DFT results

- CuAu$_{7}$ [C2/m], biaxially strained by +1% in the (100) plane: PBEsol volume per atom 16.8 Å³/atom
- CoRu$_{2}$Ir [P$\bar{6}$m2]: MACE-MPA-0 (machine-learned potential) volume per atom 13.4 Å³/atom